{"formula": "O vacancy with added NH near the interface of monoclinic HfO2(001) on amorphous SiO2", "case": "0.2 Å into the monoclinic HfO2 from interface 1", "xc": "HSE06", "remark": "one site in one model; shallow levels aren't counted", "stable charge state (E_F at VBM of monoclinic HfO2) [e]": 2, "q_stable (E_F at CBM of m-HfO2) [e]": 0.00}